formula  system  theory  remark  Bader atomic charge q(W) in the electronic ground state [e]  Bader charge on W in the core-hole state, including the charge of the hole [e]  CLS_max − CLS_min for W 4f7/2 over like atoms (initial state) [eV]
clean (110) surface of tungsten  surface W atom (bonded to 10 W, and to Cl of the adsorbate; level with the adsorbate-free surface's top heavy atom; one of 2 alike) beside reacted SiHCl3 (split into Cl2HSi (on W) and Cl (on W)), coverage 0.88 per nm²  r²SCAN on r²SCAN+rVV10 geometries  other products may be lower  0.15  -0.42  0.10